Simulation summary

formula, space group, system, method, DOS within ~0.4 eV of EF [states/eV per atom]
Sr2Ir2GaSi (strontium iridium gallium silicide), P4mm, "substitutional Cu on the Si site (CuSi), 1 in 4", r2SCAN+D3(BJ), 0.378
YPdTl intermetallic, P31m, -, rev-vdW-DF2, 0.619